GaAsSSe3 (P1) was studied in AFQMC, where its cohesive energy E_c equals 3.073 eV per atom.
Within r2SCAN, Pt₅Os (Cmmm, no. 65) is found to have a density of 21.42 g/cc, a mean nearest-neighbor separation of 2.743 angstrom, an a-axis lattice constant of 3.896 angstrom, a unit cell dimension b of 11.88 angstrom, a unit-cell parameter c of 3.905 angstrom and a mean distance between the osmium site and the 12 closest atoms of 2.749 angstrom.
B₄PAsSb₂ (R3m, no. 160) was studied in PET-OMat-S+D3(BJ) (machine-learned potential), where its volume per atom equals 15.2 Å^3/atom.
orthorhombic VInO₄ was studied in HSE06, where its theoretical bandgap equals 4.71 eV.
ScSb₂S₄Br (C2/m, no. 12) was studied in PBEsol (remark: doubtful: it relaxed to a cell whose proportions differ from the given one's by over 8%; without LO-TO splitting), where its highest-frequency Γ mode without LO–TO splitting equals 301 cm-1.
Within r2SCAN, HgWN2 (P63/mmc) is found to have an enthalpy of formation of 0.10 eV per atom.
Within r2SCAN, InOF (P2₁/c, no. 14) (cell parameters taken from ScOF) is found to have a mean nearest-neighbor separation of 2.096 angstrom and a mean distance between the indium site and the 7 closest atoms of 2.152 angstrom.
Within PBEsol, NaAgCdSnS4 (I-4) is found to have a bulk modulus of 47 GPa.
Within PET-MAD-S 1.6 (machine-learned potential), Pt₂InTe₃ (P3̄m1, no. 164) is found to have an elastic tensor component C44 of 26.50 GPa, a Voigt-Reuss-Hill Poisson ratio ν_VRH of 0.251, a longitudinal wave velocity of the polycrystalline aggregate of 2.491 km s⁻¹, a S-wave velocity of the polycrystalline material of 1.436 km s⁻¹ and a Debye temperature Θ_D from the average sound velocity of 162.8 K.
Within EAM (force field), PdTa (P4/nmm, no. 129) (under uniaxial strain of +1.6% in the [100] direction, other dimensions fixed) is found to have an E(ε) − E(0) of 2.680 meV atom⁻¹ and a uniaxial stress (tension positive) of 3.117 GPa.
Zr2TiSb (P4/mmm) was studied in SCAN+rVV10, where its volume per atom equals 20.3 Å^3/atom.
Within r2SCAN, Hg₇ZnSSe₇ (P3m1, no. 156) is found to have a density of 7.548 g/cc, a mean nearest-neighbor separation of 2.614 angstrom, an a-axis lattice constant of 4.294 angstrom, a unit-cell parameter c of 28.31 angstrom and a mean distance between the zinc site and the 4 closest atoms of 2.541 angstrom.
Sn3As2Se3S3 (P1) was studied in PET-OMat-S (machine-learned potential), where its Voigt–Reuss–Hill shear modulus equals 12.27 GPa, its Hill-averaged Young's modulus equals 32.53 GPa, its largest normal-mode wavenumber at the simulation cell's Brillouin-zone center equals 334.9 cm-1, its E_mix (ref. Sn₃As₂S₆ and Sn₃As₂Se₆, both P3̄) equals 1.681 meV atom⁻¹, its Voigt-Reuss-Hill Poisson ratio ν_VRH equals 0.325 and its longitudinal wave velocity of the polycrystalline aggregate equals 3.208 km s⁻¹.
Within PBEsol, CdPtNbLi (F4̄3m, no. 216) is found to have a volume per atom of 15.6 Å^3/atom.
Within PBEsol, GaAlSrB₂O₇ (R3, no. 146) (-3% biaxial strain parallel to (0001)) is found to have a lowest zone-center optical phonon frequency (negative if imaginary) of -51.66 cm-1.
In4GaPSb4 (R3m) was studied in PBEsol, where its Debye temperature Θ_D from the average sound velocity equals 214.2 K.